Computed values

formula & system & theory & remark & mean travel of the anions relative to the cations [Å] & effective charge of an anion over its travel [e] \\
\hline
polar o-HfO$_{2}$ with 12.5% of the cations replaced by Y, placed by filling adjacent cation planes normal to its b axis in turn, and 3.12% of the O sites vacant for compensation & stress-free, Hf28Y4O62 cell, uniform polarization reversal with the polar and spacer layers swapping roles & r²SCAN+rVV10 & - & 0.479 & -1.95 \\
Pca2₁ HfO$_{2}$ with Si on 3.12% and Ce on 3.12% of the cation sites & stress-free, one quasi-random Hf30SiCeO64 cell, uniform polarization reversal with the polar and spacer layers swapping roles & r²SCAN+rVV10 & - & 0.515 & -1.93 \\
Pca21-phase Hf$_{0.5}$Zr$_{0.5}$O$_{2}$ with lanthanum on 6.25% of its cation sites, 1.56% of its O sites vacant to compensate and a further 1.56% vacant without compensation & stress-free, one quasi-random Hf15Zr15La2O62 cell, uniform polarization reversal with the polar and spacer layers swapping roles & r²SCAN+rVV10 & - & 0.516 & -1.99 \\
polar orthorhombic (Pca21) Hf0.5Zr0.5O2 with Zn on 3.12% of the cation sites and compensating vacancies on 1.56% of the O sites & (001) film at 0% biaxial strain, one quasi-random Zr16Hf15ZnO63 cell, uniform polarization reversal with the polar and spacer layers swapping roles & r²SCAN+rVV10 & - & 0.547 & -1.96 \\
vacancy-compensated Y-doped Pca2₁ HfO$_{2}$, Y on 6.25% of cation sites and vacancies on 1.56% of O sites & (001) film at 0% biaxial strain, one quasi-random Hf30Y2O63 cell, uniform polarization reversal through the tetragonal structure & r²SCAN+rVV10 & the tetragonal structure is no minimum here, so the path may pass by others & 0.535 & -1.95 \\
vacancy-compensated Al-doped Pca2₁ HfO$_{2}$, Al on 12.5% of cation sites and vacancies on 3.12% of O sites & (111) film at -2% biaxial strain, one quasi-random Hf28Al4O62 cell, uniform polarization reversal through the tetragonal structure & r²SCAN+rVV10 & a more distorted form of the stress-free polar phase is lower; the tetragonal structure is distorted & 0.440 & -1.94 \\
polar o-Hf$_{0.5}$Zr$_{0.5}$O$_{2}$ co-doped with cation-site Al (3.12%) and anion-site H (1.56%) & stress-free, one quasi-random Zr16Hf15AlO63H cell, uniform polarization reversal through the tetragonal structure & r²SCAN+rVV10 & - & 0.549 & -1.95 \\
wurtzite-structure GaN containing 25 at.% beryllium and 25 at.% silicon relative to total cations & stress-free, one quasi-random Ga24Be12Si12N48 cell, uniform polarization reversal through the layered hexagonal structure & r²SCAN+rVV10 & - & 1.220 & -2.96 \\
wurtzite-structure GaN containing 16.7 at.% zinc and 16.7 at.% zirconium relative to total cations & (0001) film at -2% biaxial strain, one quasi-random Ga32Zn8Zr8N48 cell, uniform polarization reversal through the layered hexagonal structure & r²SCAN+rVV10 & - & 1.328 & -2.90 \\
polar orthorhombic (Pca21) ZrO2 with La on 6.25% of the cation sites and compensating vacancies on 1.56% of the O sites & (111) film at +2% biaxial strain, one quasi-random Zr30La2O63 cell, uniform polarization reversal through the tetragonal structure & r²SCAN+rVV10 & the tetragonal structure is distorted & 0.448 & -1.95 \\
polar o-phase of ZrO$_{2}$ (Pca2₁) & (011) film at -2% biaxial strain, uniform polarization reversal with the polar and spacer layers swapping roles & r²SCAN+rVV10 & - & 0.601 & -1.99 \\
Pca2₁ ZrO$_{2}$ with Sr on 6.25% and Mo on 6.25% of the cation sites & stress-free, one quasi-random Zr28Sr2Mo2O64 cell, uniform polarization reversal through the tetragonal structure & r²SCAN+rVV10 & - & 0.535 & -1.99 \\
wurtzite-structure Al$_{0.75}$Sc$_{0.25}$N containing 8.33 at.% zinc and 8.33 at.% zirconium relative to total cations & stress-free, one quasi-random Al28Sc12Zr4Zn4N48 cell, uniform polarization reversal through the layered hexagonal structure & r²SCAN+rVV10 & - & 1.048 & -3.02 \\
Pca2₁ HfO$_{2}$ with Al on 3.12% and P on 3.12% of the cation sites & stress-free, one quasi-random Hf30AlPO64 cell, uniform polarization reversal with oxygen crossing the cation planes, through Pbcm & r²SCAN+rVV10 & a more distorted form of the stress-free polar phase is lower & 0.775 & -2.06 \\
Hf$_{0.5}$Zr$_{0.5}$O$_{2}$ (Pca2₁) doped with Ti at 12.5% of the cation sublattice & (111) film at 0% biaxial strain, one quasi-random Hf14Zr14Ti4O64 cell, uniform polarization reversal through the tetragonal structure & r²SCAN+rVV10 & the tetragonal structure is distorted & 0.559 & -1.97 \\
Pca2₁ HfO$_{2}$ with Ca on 3.12% and Mo on 3.12% of the cation sites & stress-free, one quasi-random Hf30CaMoO64 cell, uniform polarization reversal through the tetragonal structure & r²SCAN+rVV10 & - & 0.568 & -1.95 \\
polar orthorhombic (Pca21) Hf0.5Zr0.5O2 with Y on 6.25% of the cation sites and W on 3.12% of the cation sites & stress-free, one quasi-random Zr15Hf14Y2WO64 cell, uniform polarization reversal with oxygen crossing the cation planes, through Pbcm & r²SCAN+rVV10 & - & 0.701 & -2.03 \\
wurtzite GaN with Sr on 4.17% of the cation sites and Si on 4.17% of the cation sites & stress-free, one quasi-random Ga44Sr2Si2N48 cell, uniform polarization reversal through the layered hexagonal structure & r²SCAN+rVV10 & - & 1.283 & -2.97 \\
wurtzite-structure AlN containing 12.5 at.% strontium and 12.5 at.% tin relative to total cations & stress-free, one quasi-random Al36Sr6Sn6N48 cell, uniform polarization reversal through the layered hexagonal structure & r²SCAN+rVV10 & - & 1.223 & -2.99 \\
HfO$_{2}$ (Pca2₁) doped with Ce at 12.5% of the cation sublattice & (001) film at 0% biaxial strain, one quasi-random Hf28Ce4O64 cell, uniform polarization reversal through the tetragonal structure & r²SCAN+rVV10 & - & 0.538 & -1.93 \\
polar o-ZrO$_{2}$ co-doped with cation-site La (3.12%) and anion-site H (1.56%) & stress-free, one quasi-random Zr31LaO63H cell, uniform polarization reversal with the polar and spacer layers swapping roles & r²SCAN+rVV10 & - & 0.566 & -1.95 \\
Pca2₁ HfO$_{2}$ with Sr on 3.12% and Nb on 6.25% of the cation sites & stress-free, one quasi-random Hf29Nb2SrO64 cell, uniform polarization reversal through the tetragonal structure & r²SCAN+rVV10 & - & 0.575 & -1.96 \\
vacancy-compensated In-doped Pca2₁ HfO$_{2}$, In on 6.25% of cation sites and vacancies on 1.56% of O sites & (111) film at 0% biaxial strain, one quasi-random Hf30In2O63 cell, uniform polarization reversal through the tetragonal structure & r²SCAN+rVV10 & - & 0.543 & -1.95 \\
polar orthorhombic (Pca21) ZrO2 with In on 6.25% of the cation sites and compensating vacancies on 1.56% of the O sites & (111) film at -2% biaxial strain, one quasi-random Zr30In2O63 cell, uniform polarization reversal with the polar and spacer layers swapping roles & r²SCAN+rVV10 & - & 0.562 & -1.97 \\